Calculated properties

compound; space group; functional; static k value
Ga(SO4)F; C2/c; DFT (r2SCAN); 6.9
Y4O4Se3; Amm2; DFT (r2SCAN); 23.4